| compound | symmetry | case | theory | perpendicular relaxation of the outermost oxygen atoms away from the slab's central plane [Å] |
|---|---|---|---|---|
| orthorhombic Ca2PtO4 (100) | Pbam | O-terminated, with O and Ca beneath | r²SCAN | -0.15 |